First-principles data

We ran r2SCAN+rVV10 on a free-standing Hf₀.₅Zr₀.₅O₂ slab (parent phase: polar orthorhombic Pca21, orientation: (010), cation layers: 8) (spontaneous polarization along c, Hf/Zr/Hf/Zr plane sequence, top and bottom surfaces each with 2 H₂O added per 27 Å²) (remark: not checked against measurements) and found that its surface stress component parallel to the 5.06 Å lattice vector (positive = tensile) is -0.86 N/m, its diagonal component of the surface stress tensor perpendicular to the 5.06 Å lattice vector (tension taken as positive) is -1.31 N/m and its surface shear stress magnitude along the 5.06 Å cell vector is 0.19 N/m.